Calculations on the gas-phase complex formed between MoF₅ and CH₃CH(CH₃)OH before protolysis releases HF and leaves Mo(CH₃CH(CH₃)O)F₄ (doublet) with PW6B95-D3(BJ)//ωB97X-D3(BJ) (remark: not checked against measurements) yield a ΔH(298 K) relative to separated reactants of -105.6 kJ mol⁻¹.
With r²SCAN, we obtain for an ordered alloy with Pd substituting for 1 of 16 W atoms in W (wolfram) (space group Im3̄m, cubic) (neutral W15Pd cell of symmetry Pm-3m, in tension along [100], other stresses relaxed) a d(W–W) (most elongated W–W bond, tensile strain ε = 0%) of 3.190 Å, a d(W–W) (most elongated W–W bond, tensile strain ε = 1%) of 3.225 Å, a d(W–W) (most elongated W–W bond, tensile strain ε = 2.5%) of 3.278 Å, a d(W–W) (most elongated W–W bond, tensile strain ε = 5%) of 3.366 Å, a d(W–W) (most elongated W–W bond, tensile strain ε = 7.5%) of 3.459 Å and a d(W–W) (most elongated W–W bond, tensile strain ε = 10%) of 3.560 Å.
With r²SCAN, we obtain for a free-standing 1.07 nm diameter [2-1-10] nanowire of TaSi2 (space group P6222) (30 atoms per repeat, as Ta10Si20, 300 K, current along the wire, by projection on atomic spheres) (remark: partly reconstructed from the ideal cut; magnetic here, unlike the bulk, perhaps spuriously; functionals differ widely on its moments) a ballistic conductance fraction at undercoordinated sites of 83.0 %.
With r²SCAN on r²SCAN+rVV10 geometries, we obtain for a free-standing (011) film of 12 cation layers cut from polar orthorhombic (Pca21) Hf0.5Zr0.5O2 (polar axis c, Hf and Zr in alternate planes, with 1 × (F⁻ added on the positive face and O replaced by F on the negative face) per 37 Å² cell) (remark: not checked against measurements; the bare film is only metastable) a total-energy change from the pristine slab per charge pair introduced at the surfaces, with HF as reactant and H₂O as product (negative = exothermic) of -4.951 eV.
Calculations on K on Al's site in InAlP2 (space group P-4m2) with DD-RSH-CAM yield a (1-/2-) defect level above the top of the valence band of 1.16 eV and a (1-/2-) defect level below the bottom of the conduction band of 1.21 eV.
Calculations on AlSb (F-43m) with O on 1.56% of the Sb sites (2.7×10²⁰ cm⁻³) (periodic array of neutral dopants, at the undoped r2SCAN+rVV10 lattice, site symmetry 3m, no spin-orbit coupling) with TASK on r²SCAN geometries (remark: not checked against measurements) yield a ΔE_VBM (doped minus undoped, host cores aligned) of -0.017 eV, a spectral weight retained by the valence band edge of 86 %, a fraction of the valence band edge state on oxygen of 0.3 %, a valence band edge spin splitting (minority minus majority) of 0.016 eV, a doping-induced conduction band edge shift (aligned at the host cores) of 0.001 eV and an unfolded spectral weight of the conduction band minimum of 85 %.
With RPBE//rev-vdW-DF2, we obtain for Hf(cyclo[CCHCHCHCH])(CH3)2Cp adsorbed on Hf/N-terminated HfN(100) (remark: the same calculation in rev-vdW-DF2 missed its lab check) an energy of formation from Hf(s), CH₄(g) and H₂(g) of 12.64 eV.
Calculations on gallium-site hafnium in ZB gallium monoarsenide (charge 0, spin 1/2, about D2 symmetry, nucleus: Ga with 4 As at 2.44 to 2.46 Å, 4.07 Å from the atom with the most spin, mean of 4 alike) with r²SCAN on HSE06 geometries (remark: another electronic state than HSE06's) yield a Voronoi atomic spin population ρ of 0.023 electrons.
With rev-vdW-DF2, we obtain for surface decomposition of SiClI₃* to SiI₃* + Cl* on the Si termination of Mo₅Si₃(110) (remark: this method missed its lab check) a barrier height from the adsorbed reactant to the transition state of 0.57 eV and a TS energy vs. gas-phase reactant of -1.95 eV.
With DD-PBE0 on HSE06 geometries, we obtain for silicon-site silver in beta-trisilicon tetranitride (space group P6₃/m, hexagonal) (charge -2, spin 1/2, about Cs symmetry, nucleus: Si with 4 N at 1.65 to 1.76 Å, 3.14 Å from the atom with the most spin, mean of 2 alike) (remark: the isotropic part lacks core polarization) a ²⁹Si Fermi contact term of 2.88 MHz and an anisotropic ²⁹Si hyperfine constant b (A∥ = a + 2b) of -0.79 MHz.
With HSE06 + transition-state theory with a kT/h prefactor, we obtain for an N vacancy near the interface of SiO2 on the polar faces of Al0.25Ga0.75N (5.9 Å into the Al0.25Ga0.75N from interface 2, the N face, (000-1), of Al0.25Ga0.75N against SiO2, total charge +2, reaction: H in the N vacancy → the vacancy + H on a nearby anion) (remark: one path at one site in one model; the products have a lower arrangement; not checked against measurements) a common logarithm of the zero-point-corrected back-reaction rate in s⁻¹ at 125 °C of 4.5 and a common logarithm of the zero-point-corrected back-reaction rate in s⁻¹ at 400 °C of 8.1.
Calculations on a Zn atom (bonded to 4 O at 1.90 to 2.05 Å; 3.6 Å from the defect's centre; 1.2 Å into the amorphous HfO2 from the interface) at an O vacancy (charge 0; 2.4 Å into the amorphous InGaZnO4 from the interface) in a stack of amorphous InGaZnO₄ capped with amorphous HfO₂ with PBEsol ΔSCF on HSE06 geometries (remark: atoms' shifts narrowly missed their lab check; one small model of the interface; includes a wider rearrangement of the stack; atoms move off their sites) yield a change in the same atom's Zn 2p binding energy on introducing the defect of 0.17 eV, an initial-state contribution to the Zn 2p core-level shift relative to the same atom without the defect of 0.35 eV and a core-hole screening contribution to the Zn 2p shift with respect to the same atom in the absence of the defect of -0.18 eV.
Calculations on a Zn atom (bonded to 5 O; 3.39 Å from the defect) at an O vacancy holding one H (charge -1; as H on metal; the missing O was bonded to 1 In, 1 Ga and 1 Zn; nearest metals Ga at 1.5 Å, Zn at 1.9 Å, In at 2.0 Å, Zn at 3.4 Å and Zn at 3.7 Å) in a-In–Ga–Zn–O with cation ratio In:Ga:Zn = 2:1:2 with HSE06 on r²SCAN geometries (remark: such values missed their lab check; a learned potential made the glass; it may ionize in a larger cell; metals trap two of the electrons, and in HSE06 such forms are almost never as stable as charge +1; the sign means little, as η is near 1) yield a ⁶⁷Zn C_Q of -16.1 MHz.
Calculations on tetragonal (P42/nmc) HfO2 with Mg on 6.25% of the cation sites and compensating vacancies on 3.12% of the O sites (clamped to the polar phase's (001) plane at -2% biaxial strain, in its own lowest orientation, one quasi-random Hf30Mg2O62 cell) with r²SCAN+rVV10 (remark: the tetragonal cell is distorted, and is tetragonal only on average) yield an effective coordination number (ECN) of Mg of 4.9, a d_mean(Mg), bond length of 2.032 Å, an effective coordination number (ECN) of Hf of 6.6, a d_mean(Hf), bond length of 2.125 Å, an effective coordination number (ECN) of O of 3.4 and a d_mean(O), bond length of 2.122 Å.
With r²SCAN+rVV10, we obtain for (Mg, Ti) co-doped layered hexagonal AlN with 16.7% Mg and 16.7% Ti on the cation sites, layers held flat (clamped to the wurtzite phase's (0001) plane at -1% biaxial strain, one quasi-random Al32Mg8Ti8N48 cell) an effective coordination number (ECN) of Al of 3.5, a d_mean(Al), bond length of 1.820 Å, an effective coordination number (ECN) of Mg of 3.9, a d_mean(Mg), bond length of 1.956 Å, an effective coordination number (ECN) of Ti of 3.8 and a d_mean(Ti), bond length of 1.885 Å.
With r²SCAN, we obtain for Si₃Ge in the P-4m2 structure with 2.08% substitution of Si by Be (7.5×10²⁰ cm⁻³) (ordered alloy, periodic array of neutral dopants, site beside 2 Si and 2 Ge, at the undoped r2SCAN lattice, site symmetry mm2) (remark: the same calculation in HSE06 missed its lab check; another form is close in energy, and other methods may prefer it) a relative SOC shift of the hole optical mass in the pristine crystal under equivalent rigid-band hole doping of 2 %.